First-principles data

compound	space group	system	observed	functional	remark	result
CaSn2O3	Pnma, no. 62	-	-	r²SCAN+rVV10	-	bulk modulus K 32 GPa
chalcopyrite copper aluminium disulphide	-	-	density = 3.47 g/cm³ (chalcopyrite)	LDA	-	mass density 3.66 g cm⁻³; formation energy ΔEcp relative to the most competing phases -37 meV atom⁻¹
Na2ZnIn3	Cm, no. 8	-	-	r²SCAN	-	mass density 4.98 g cm⁻³; formation energy ΔEcp relative to the most competing phases 39 meV atom⁻¹; atomization energy per atom 1.98 eV/atom; Fermi-level density of states 0.35 per eV per atom
Pa2Os6B (311) surface	Fm-3m, no. 225	-	-	r²SCAN	-	surface formation energy 2.88 J/m^2
MgHfN2	I41/amd, no. 141	-	-	r²SCAN	-	mass density 8.59 g cm⁻³; formation energy ΔEcp relative to the most competing phases -158 meV atom⁻¹; atomization energy per atom 6.09 eV/atom
LiY4Ni3	I4/mmm, no. 139	-	-	G₀W₀@r²SCAN	-	excited-electron lifetime at 2 eV from one-shot GW 5.1 fs; G0W0 electron inelastic scattering length at 2 eV 1.5 nm; G0W0 electron inelastic scattering length at 5 eV 0.6 nm; quasihole lifetime at 2 eV from one-shot GW 4.7 fs; inelastic mean free path (IMFP) of 2 eV holes from G₀W₀ 0.4 nm
Cd2ZnTe2S (110) surface	Cmc21, no. 36	-	-	r²SCAN+rVV10	-	surface formation energy 0.40 J/m^2
orthorhombic calcium titanium trioxide	-	-	-	r²SCAN+rVV10	-	net magnetic moment μ 0.00 μ_B/atom
Y2AgAl3	Cm, no. 8	wavelength: 633, thickness: 10	-	PBEsol, from the optical spectrum	-	conduction-electron plasma energy 3.32 eV
RbCu2VS4	Ama2	-	-	Boltzmann equation in the hybrid HSE06	-	off-diagonal share of the lattice thermal conductivity at 300 K in an HSE06 BTE calculation 25.99 %; ratio of maximum to minimum directional lattice thermal conductivity at 300 K from the Boltzmann transport equation with HSE06 3.61; smallest principal value of the HSE06 BTE lattice thermal conductivity tensor at 300 K 0.21 W/(m·K); HSE06-BTE average phonon linewidth normalized by frequency at 300 K 6.28 %; Tr(κph)/3 at 300 K at the HSE06 level 0.458 W/(m·K)
Cr3MoO6	R3, no. 146	-	-	HSE06, on the structure from r²SCAN+U	-	high-frequency dielectric constant ε∞ 5.82
NpNi4Pt	F-43m, no. 216	-	-	r²SCAN	the magnetic order is undecided	largest atom-resolved magnetic moment 3.09 Bohr magnetons; net magnetization 0.19 T; magnitude of the spin polarisation P at the Fermi energy 85 %; energy of the lowest non-ferromagnetic order relative to the ferromagnetic state 4 meV per magnetic atom
KAg3S2	Fd-3m, no. 227	-	-	HSE06	-	calculated band gap Eg 2.37 eV
Ba3Ca3Sb2N2	P63/mmc, no. 194	-	-	r²SCAN+rVV10	-	E_form -1.17 eV/atom
NaSmTe2	R-3m, no. 166	temperature: 300, mass of: Te, mass: 79.0	-	Boltzmann equation in r²SCAN, with Te's mass set to 79	-	average lattice thermal conductivity at 300 K (BTE, r2SCAN) with the atomic mass of one element changed 1.88 W/(m·K); maximum directional κL at 300 K from the r2SCAN phonon Boltzmann transport equation with one element's mass modified 2.35 W/(m·K); κ_lat along the lowest-conductivity axis (T = 300 K, BTE, r²SCAN, mass of one atomic species changed) 0.95 W/(m·K); ratio of maximum to minimum directional lattice thermal conductivity at 300 K from the Boltzmann transport equation with r2SCAN and an altered atomic mass for one element 2.48; isotopically pure average lattice thermal conductivity at 300 K (r2SCAN, BTE, one element's mass changed) 1.92 W/(m·K); r²SCAN BTE mode-averaged phonon linewidth normalized by frequency at 300 K with mass substitution on one element 2.80 %
AuScS2	R-3m, no. 166	-	-	the Bethe-Salpeter equation (on r²SCAN's bands)	-	BSE binding energy of the lowest singlet exciton 0.172 eV; first bright exciton's oscillator strength in its most strongly absorbed polarisation 1.44 per nm³; total oscillator strength f_tot of the first bright exciton 0.96 per nm³; offset above S1 of the lowest singlet exciton that is not optically dark 16 meV; energy offset ΔE of the lowest optically bright exciton from the lowest singlet state 20 meV